Computed values

Q: What does DFT-PBEsol give for PdTe₅ [P2/m]?
A: The lowest optical phonon at the zone centre (negative if imaginary) is 64.22 cm⁻¹.

Task: estimate the HISS result for RbAlIn2I6 [R3].
Answer: lowest optical phonon at the zone centre (negative if imaginary) 23.99 cm⁻¹